LiSbS2 (#12) by r2SCAN => formation energy -0.78 eV per atom
PrThAsTe (#123) by r2SCAN+rVV10 => shear modulus of elasticity 34.5 GPa, Young's modulus (Y) 91.1 GPa
NbRh (P4/mmm) by r2SCAN => shear modulus of elasticity 81 GPa, Young's modulus (Y) 217 GPa
Be3B2N4 (P63/mmc) by r2SCAN => ρ_calc 3.02 g/cm^3, ΔE vs. competing phases 228 meV/atom, cohesive energy of the solid 5.83 eV per atom
KBiFe2O5 (#123), transition: Néel by r2SCAN+U fit to orders, Monte Carlo => Néel point from a spin-model fit to magnetic orders 573 K
LiBaP (#187) by PBE => net magnetization 0.00 μB per atom
CePt (Pm-3m) by PBE => highest magnetic moment on any atom 0.80 μ_B, μ0M 0.24 T, abs((N_↑ − N_↓)/(N_↑ + N_↓)) at EF 71 %, E(lowest non-FM order) − E(FM) 19 meV per magnetic atom
Na8V15O27 (#8) by r2SCAN+U => ρ_calc 4.18 g/cm^3, ΔE vs. competing phases 43 meV/atom, electronic density of states at the Fermi level N(EF) 0.21 per eV per atom